First-principles data

According to PET-OMAD-S (machine-learned potential), CuYIn (P63/mmc) has a B_0 of 73 GPa.
At the PET-OMAD-S (machine-learned potential) level, TaZrN2 (Pmc21) shows a B_0 of 207 GPa.